Calculated properties

Crystal, Symmetry, System, Method, Remark, Result
hydroxylated m-ZrO2(-111) with 4.5 bridging OH per nm², -, "reaction O-H* + (O)2Zr(NEtMe)2* → (O)3Zr(NEtMe)* + HNEtMe (later ligand exchange; following O-H* + Zr(NEtMe)4 → O-Zr(NEtMe)3* + HNEtMe and then O-H* + O-Zr(NEtMe)3* → (O)2Zr(NEtMe)2* + HNEtMe; the grafted Zr is bonded to four O of the surface), 1.33 nm² cell", HSE06-D3(BJ)//r²SCAN+rVV10, "r2SCAN+rVV10 missed its lab check on barriers; may be largely strain; the path ends above the lowest product, and the step's own rise may be far lower", "overall barrier (largest rise from any state to a later one, desorption included) 1.75 eV"
InP, -, "Pd at the In position (PdIn), net spin 3 μB at charge 0 and 2 μB at charge -1", HISS + one-dimensional multiphonon theory with HSE06 coupling, "the spin is unsure; other routes probably dominate; such values missed their lab check badly, and real capture can be far faster", direct multiphonon capture cross-section at 300 K (hole capture at charge -1) 2.8e-20 cm²
α-quartz SiO2, P3221, "B interstitial defect (B_i), net spin 1 μB at charge 0 and 0 μB at charge -1, in a metastable form at charge 0", hybrid DFT (HSE06), one charge is never the lowest (negative U), mass-weighted displacement ΔQ between the charge states (0/-1) 7.10 amu^½ Å; largest displacement of an atom between the charge states (0/-1) 1.29 Å
a-Ga-Zn-O (cation ratio Ga:Zn = 5:1), -, "O atom (bonded to 4 Ga; 3.27 Å from the defect) at an O vacancy (charge 0; the missing O was bonded to 3 Ga; nearest metals Ga at 1.6 Å, Ga at 1.7 Å, Ga at 2.3 Å, Ga at 3.2 Å and Ga at 3.3 Å)", DFT (r2SCAN), not checked against measurements; a learned potential made the glass; includes a lasting rearrangement of the glass; with the core hole its sign may differ, initial-state O 1s binding-energy shift (relative to its element's mean in the defect-free film) -0.07 eV; initial-state O 1s binding-energy shift (relative to the same atom without the defect) 0.06 eV
amorphous InGaZnO_x (In/Ga/Zn molar ratio 1/4/1), -, "In atom (bonded to 6 O; 3.35 Å from the defect) at interstitial H (charge -1; as a hydroxyl; nearest metals Ga at 2.2 Å, Ga at 2.7 Å, Ga at 2.7 Å, Ga at 2.8 Å and In at 3.0 Å)", DFT (r2SCAN), "such values missed their lab check, which had only other elements; a learned potential made the glass; metals trap two of the electrons, and in HSE06 such forms are almost never as stable as charge +1; includes a lasting rearrangement of the glass", quadrupole coupling C_Q of ¹¹⁵In 135 MHz; field-gradient asymmetry η 0.40
F/W(100) with 7.5 F atoms nm⁻² adsorbed on the originally clean surface, -, "reaction 1/2 F2(g) → F(surface), 0.80 nm² cell", r²SCAN+rVV10, this method missed its lab check; r2SCAN+rVV10's magnetism here may be an artefact, mean reaction energy (from zero up to this coverage) -4.80 eV; mean reaction energy (from 5.0 per nm² up to this coverage) -4.82 eV
GaAs, -, "Si at the Ga position adjacent to Si at the As position (SiGa–SiAs), charge 0, atom: As with 1 Si at 2.40 Å and 3 Ga at 2.48 to 2.49 Å, 2.4 Å from the defect", PBEsol ΔSCF on r²SCAN geometries, such values missed their lab check; one k-point can split like atoms by about 0.3 eV, core-level As 3d binding-energy shift (relative to the perfect crystal) 0.27 eV
a-In-Zn-O (cation ratio In:Zn = 1:3), -, "O atom (bonded to 4 Zn at 1.90 to 2.06 Å), defect-free, quenched sample 5", r²SCAN with semicore states, such values missed their lab check; a learned potential made the glass, quadrupole coupling C_Q of ¹⁷O 2.03 MHz
atomic N adsorbed on bare amorphous Al2O3, -, coverage 0.90 per nm², r²SCAN+rVV10, "one small patch, and a learned potential made the glass", deformation energy of the surface 0.75 eV; interaction energy of the deformed adsorbate and surface -1.97 eV; nonlocal dispersion term of the adsorption energy -0.06 eV; zero-point energy change on adsorption 0.08 eV; highest harmonic wavenumber of the adsorbate 901 cm-1
Al(EtCp)(CH3)2 adsorbed on Al-terminated Ni2Al3(10-11), -, -, rev-vdW-DF2, "this method missed its lab check; an adsorbate's ring lies on the surface, and has nearly left its metal", "adsorption energy (negative if bound) -2.00 eV; formation energy (against Al(s), CH4(g) and H2(g)) 6.20 eV"
reaction Co(tmeda)Cl2* → Co(tmeda)Cl* + Cl* on Si-terminated CoSi2(111) precovered with 8.1 Cl per nm², -, "1.49 nm² cell, tmeda: tetramethylethylenediamine", RPBE//rev-vdW-DF2, "the surface itself rearranges; the barrier may be far too high, as the path may not begin at the reactant's lowest pose; only an estimate, as no saddle converged", activation barrier from the adsorbed reactant 2.42 eV
"hydroxylated hexagonal La2O3(0001), with 10.0 OH per nm²", -, "surface O atom (bonded to 2 H and 2 La; donating an H bond to F, donating an H bond to O; 0.2 Å above the adsorbate-free surface's top heavy atom) beside the adsorbed product of the step O-H* + WF6 → O-WF5* + HF, coverage 0.83 per nm²", r²SCAN on r²SCAN+rVV10 geometries, "one of several forms of this termination; the surface is metastable, as it has a lower form; the product may have lower forms; a little less sure, as it converged slowly", "Bader charge of O (with the core hole, counting its charge) -0.85 e"
vapor-phase conversion of SiHCl2CH2CH3 and Zn(C2H5)2 into SiCl2(CH2CH3)2 and ZnH(C2H5) by exchange of ligands, -, -, transition-state theory with Eckart tunneling on PW6B95-D3(BJ)//ωB97X-D3(BJ), not checked against measurements, "log10 of the rate constant in cm³ molecule⁻¹ s⁻¹ (100 °C, high-pressure limit) -31.2; log10 of the rate constant in cm³ molecule⁻¹ s⁻¹ (200 °C, high-pressure limit) -28.1; log10 of the rate constant in cm³ molecule⁻¹ s⁻¹ (300 °C, high-pressure limit) -26.0; log10 of the rate constant in cm³ molecule⁻¹ s⁻¹ (400 °C, high-pressure limit) -24.6"
interstitial Si near the interface of Si4O5N2 on Si(001), -, "0.3 Å into the amorphous Si4O5N2 from interface 1, bonded to 1 N + 3 Si at charge +2, bonded to 1 O + 2 Si at charge -2", DFT (r2SCAN), one site in one model; one charge is only metastable; includes a wider rearrangement of the stack; the defect moves or rebonds away from this site; a charge may be bound only by the small cell; the same calculation in HSE06 missed its lab check, transition level above valence band of Si (-1/-2) 1.38 eV
amorphous SiO2 with an amorphous Al2O3 overlayer, -, "O vacancy (charge +2; 0.5 Å into the amorphous Al2O3 from the interface; nearest its centre are O at 1.6 Å, Al at 1.8 Å and O at 2.1 Å) in a stack", PBEsol on HSE06 geometries, atoms' shifts narrowly missed their lab check; one small model of the interface; includes a wider rearrangement of the stack, initial-state O 1s binding-energy shift caused by the defect (one atom 2.8 Å from the defect's centre) 0.02 eV; initial-state O 1s binding-energy shift caused by the defect (one atom 3.0 Å from the defect's centre) 1.30 eV; initial-state O 1s binding-energy shift caused by the defect (one atom 3.1 Å from the defect's centre) 0.43 eV; initial-state O 1s binding-energy shift caused by the defect (one atom 3.2 Å from the defect's centre) 0.69 eV; initial-state Al 2p binding-energy shift caused by the defect (one atom 3.2 Å from the defect's centre) 0.88 eV; initial-state Si 2p binding-energy shift caused by the defect (one atom 3.4 Å from the defect's centre) 0.19 eV
a-In-Ga-O (cation ratio In:Ga = 1:2), -, "Ga atom (bonded to 4 O; 1.79 Å from the defect) at an O vacancy (charge +2; the missing O was bonded to 1 In and 2 Ga; nearest metals Ga at 1.8 Å, In at 2.1 Å, Ga at 2.6 Å, Ga at 3.2 Å and In at 3.3 Å)", DFT (r2SCAN), such values missed their lab check; a learned potential made the glass; includes a lasting rearrangement of the glass, quadrupole coupling C_Q of ⁷¹Ga 20.0 MHz; field-gradient asymmetry η 0.27
interstitial H in amorphous In-Si oxide (In:Si = 5:1), -, -, DD-PBE0, a learned potential made the glass; not checked against measurements; in r2SCAN it would probably ionise first at some sites, "standard deviation over sites of the lowest single-hop barrier (charge -1, H moves among the metals) 0.23 eV"
vapor-phase conversion of RuCl4 and AlI3 into RuCl3I and AlClI2 by exchange of ligands, -, -, ωB97M-V//ωB97X-D3(BJ), not checked against measurements; a ground state's spin is unsure, "transition-state enthalpy at 298 K (relative to the separated reactants, singlet path, step 2 of 2) -83.0 kJ/mol"
ZrO2 (polar orthorhombic Pca2₁) doped with Ga on 6.25% of the cation sublattice and charge-balanced by vacancies on 1.56% of O sites, -, "(001) film at -1% biaxial strain, one quasi-random Zr30Ga2O63 cell, uniform polarization reversal with oxygen crossing the cation planes, through Pbcm", DFT (LDA), the same calculation in r2SCAN+rVV10 missed its lab check; real films switch at far lower fields, intrinsic coercive field from the path's steepest slope (forward) 15.3 MV/cm; intrinsic coercive field from the path's steepest slope (backward) 12.9 MV/cm
orthorhombic TiSi2, Cmcm, "vacancy-mediated Ca diffusion, on Si's site, paired with a vacancy of Si, axes a < c < b, rich limits set by the pure elements or spontaneous vacancies, ignoring other compounds", optB86b-vdW on r²SCAN geometries, the same calculation in r2SCAN missed its lab check; diffusion in real samples may be far faster, activation energy of diffusion with equilibrium vacancies (Ti-rich) 0.37 eV; activation energy of diffusion with equilibrium vacancies (Si-rich) 1.22 eV
"initially adsorbate-free Si(111)-(2×2) with adatoms and rest atoms, bearing 5.9 adsorbed HCl per nm²", -, "removal of one surface atom as SiCl2(g), 1.53 nm² cell", RPBE//r²SCAN+rVV10, "not checked against measurements; a rebuilt layer, which a real surface needn't reach; an upper bound", "removal energy (at the easiest site found, with any ligands taken from the surface) 1.00 eV"
gaseous LaCp2(SH), -, name: bis(cyclopentadienyl)(sulfanyl)lanthanum, PBE0-D3(BJ)//ωB97X-D3(BJ), not checked against measurements, vertical ionization energy 8.00 eV; adiabatic ionization energy 7.55 eV; vertical electron affinity 0.51 eV; adiabatic electron affinity 0.63 eV; anion vertical detachment energy 0.65 eV
elementary step Si3H8(ads) + Cl(ads) → SiH3SiH2SiH2(ads) + HCl(ads) on Si-terminated NbSi2(10-12) at a precoverage of 9.1 Cl nm⁻², -, 1.53 nm² cell, harmonic transition-state theory on optB88-vdW//rev-vdW-DF2, "the same calculation in rev-vdW-DF2 missed its lab check on clean surfaces' barriers; the surface itself rearranges; an adsorbed state may be short-lived; it may split as it lands; the layer rearranges into a higher form than its reference, and a lower one may exist; the layer has a lower arrangement that the search missed; the barrier may be too high, as the path starts above the reactants' lowest state; the search may have missed a lower arrangement of the layer; may include a further rebuilding of the surface", "log10 of the forward rate constant in s⁻¹ (200 °C, per site at unit coverages) -15.8; log10 of the forward rate constant in s⁻¹ (300 °C, per site at unit coverages) -11.0; log10 of the forward rate constant in s⁻¹ (400 °C, per site at unit coverages) -7.7"
"hydroxylated wurtzite ZnO(0001), with 5.6 bridging OH per nm²", -, "ordered monolayer of the aminosilane C14H16F17NSi (O-H* + R-SiMe2(NMe2) → O-SiMe2R* + HNMe2, R = 1H,1H,2H,2H-perfluorodecyl), 2.77 molecules per nm², 1 per cell", rev-vdW-DF2, this kind of calculation missed its lab check; the polar slab has an unscreened field, "monolayer thickness (from the uncoated surface's top atom to the molecules', not counting H) 12.9 Å"